First-principles data

| Crystal | Space group | Theory | Bulk modulus [GPa] |
|---|---|---|---|
| AuBe2 | Fd-3m | r2SCAN meta-GGA | 160 |
| Y4GeTe3 | R-3m | r2SCAN meta-GGA | 64 |
| NiGa2O4 | Imma | r2SCAN meta-GGA | 213 |
| CrZrO4 | I41/amd | r2SCAN+U | 252 |